* freestanding (110)-oriented Hf0.5Zr0.5O2 thin film 8 cation layers thick, cut from the ferroelectric orthorhombic Pca2_1 phase, P ∥ c, alternating Hf/Zr planes, 1 H2O(ads)/37 Å² on each face: r2SCAN+rVV10 (remark: not checked against measurements) ΔE vs. bulk m-phase (P21/c) and free H2O at 0 K 321.8 meV per cation, ΔE_bulk of the parent phase relative to the m-phase (P21/c) 39.3 meV per cation
* freestanding (110)-oriented ZrO2 thin film 8 cation layers thick, cut from the ferroelectric orthorhombic Pca2_1 phase, polarization along c, H2O adsorbed on both sides, 3 per side per 37 Å² surface cell: PBEsol on r2SCAN+rVV10 geometries (remark: not checked against measurements) ΔE vs. bulk m-phase (P21/c) and free H2O at 0 K -65.9 meV per cation, ΔE_bulk of the parent phase relative to the m-phase (P21/c) 52.3 meV per cation
* freestanding (100)-oriented HfO2 thin film 6 cation layers thick, cut from the ferroelectric orthorhombic Pca2_1 phase, polarization along c, H2O adsorbed on both sides, 2 per side per 25 Å² surface cell: one-shot HSE06 on r2SCAN+rVV10 orbitals and geometries (remark: not checked against measurements) ΔE vs. bulk m-phase (P21/c) and free H2O at 0 K 78.6 meV per cation, ΔE_bulk of the parent phase relative to the m-phase (P21/c) 71.9 meV per cation